DFT results

- reaction HCOOH* → HCOO* + H* on Ru(0001) precovered with 1.3 hfac per nm², 1.59 nm² cell, hfac: hexafluoroacetylacetonate: optB88-vdW//rev-vdW-DF2 (remark: the same calculation in rev-vdW-DF2 missed its lab check on clean surfaces' barriers) ETS − E(separately adsorbed products) 1.43 eV